Calculated properties

B2 NiMn in Pm-3m, No. 221, Zn_Mn defect, doped with 6.25% zinc
functional: PBEsol
lattice constant a: 2.865 Å
mean distance from the doped site to its 8 nearest neighbours: 2.508 Å
change in volume per atom: -0.394 %

CrAlSe3 in Cmc21
functional: r2SCAN+rVV10
hole mass (harmonic mean over directions): 0.714 m_e
largest spin moment on one atom: 3.053 μB

Se1 Te7 V9 in P1, No. 1
functional: HSE06
remark: doubtful: it includes the strain energy of another functional's geometry
formation energy: -0.48 eV/atom

Ba2CuZn7 in P-4m2, Ga substituting for Zn (site 2 of 5), 14.3% Ga
functional: PBEsol
density of states within about 0.4 eV of the Fermi level: 0.579 states/eV per atom